DFT results

LiCa7Ge3H3 (space group Pnma), interstitial Li, in the growth that favours it most by r2SCAN with HSE06 band edges → formation energy with Fermi level at valence band top (charge +1) 0.25 eV, formation energy with Fermi level at valence band top (charge 0) 1.48 eV
AgCd2AlS4 (space group I-42m), N on S's site, in the growth that favours it most by r2SCAN with HSE06 band edges → formation energy with Fermi level at valence band top (charge +2) 3.39 eV, formation energy with Fermi level at valence band top (charge 0) 3.43 eV, formation energy with Fermi level at valence band top (charge -1) 4.33 eV
Na14Mg2Te9 (space group P-3, no. 147), Sb_{Te}, 6g position, fractional coordinates 0.05, 0.69, 0.66, growth environment where the defect forms most readily by r2SCAN+rVV10 with HSE06 band edges → formation energy with Fermi level at valence band top (charge +3) 0.19 eV, formation energy with Fermi level at valence band top (charge +2) 0.53 eV, formation energy with Fermi level at valence band top (charge +1) 0.66 eV, formation energy with Fermi level at valence band top (charge 0) 1.26 eV, formation energy with Fermi level at valence band top (charge -1) 2.80 eV
Nb2P4O15 (space group P21), C on O's site, site 2a at 0.48 0.77 0.72, in the growth that favours it most by r2SCAN with HSE06 band edges (remark: further charges may be stable) → formation energy with Fermi level at valence band top (charge +2) -2.87 eV, formation energy with Fermi level at valence band top (charge +1) -0.52 eV, formation energy with Fermi level at valence band top (charge 0) 3.06 eV